Q: What does r²SCAN+rVV10 give for Ta₀.₅Bi₀.₂₈La₀.₁₁Si₀.₁₁O₂.₀₆ glass (remark: a learned potential made the glass)?
A: The volumetric mass density is 7.253 g/cm^3, the modulus of elasticity is 75.0 GPa, the average cation coordination is 5.62, the average bond length d_avg is 2.113 Å and the ΔE_form is -2.73 eV atom⁻¹.

Task: estimate the r²SCAN+rVV10 result for Se₀.₄Te₀.₃₄Ge₀.₂Si₀.₀₆ glass (remark: a learned potential made the glass).
Answer: volumetric mass density 4.582 g/cm^3, modulus of elasticity 15.4 GPa, average CN 2.55, average bond length d_avg 2.491 Å and ΔE_form -0.115 eV atom⁻¹

Q: What does r2SCAN give for non-crystalline Fe₀.₈₅B₀.₁Ni₀.₀₅ (remark: a learned potential made the glass)?
A: The volumetric mass density is 7.542 g/cm^3, the average CN is 12.4, the average bond length d_avg is 2.528 Å and the ΔE_form is 0.0820 eV atom⁻¹.

Q: What does r²SCAN+rVV10 give for Zn₀.₆₆In₀.₂Si₀.₁₄O₁.₂₄ glass (remark: a learned potential made the glass)?
A: The volumetric mass density is 5.314 g/cm^3, the modulus of elasticity is 91.4 GPa, the average cation coordination is 4.41, the average bond length d_avg is 1.982 Å and the ΔE_form is -1.86 eV atom⁻¹.

Q: What does r2SCAN give for non-crystalline Co₀.₇₁B₀.₂₂Zr₀.₀₇ (remark: a learned potential made the glass)?
A: The volumetric mass density is 8.093 g/cm^3, the average CN is 12.0, the average bond length d_avg is 2.444 Å and the ΔE_form is -0.0569 eV atom⁻¹.

Task: estimate the r²SCAN+rVV10 result for Ga₀.₄₃In₀.₃₁Zn₀.₂₆Ox glass (remark: a learned potential made the glass).
Answer: volumetric mass density 5.867 g/cm^3, modulus of elasticity 104 GPa, average cation coordination 4.83, average bond length d_avg 2.009 Å and ΔE_form -1.82 eV atom⁻¹

Q: What does r²SCAN+rVV10 give for Si₀.₅B₀.₄₄Na₀.₀₆O₁.₆₉ glass (remark: a learned potential made the glass)?
A: The volumetric mass density is 2.173 g/cm^3, the modulus of elasticity is 49.3 GPa, the average cation coordination is 3.70, the average bond length d_avg is 1.606 Å and the ΔE_form is -2.77 eV atom⁻¹.

Q: What does r2SCAN give for non-crystalline Fe₀.₇₃B₀.₂₇ (remark: a learned potential made the glass)?
A: The volumetric mass density is 7.219 g/cm^3, the average CN is 12.0, the average bond length d_avg is 2.426 Å and the ΔE_form is -0.0131 eV atom⁻¹.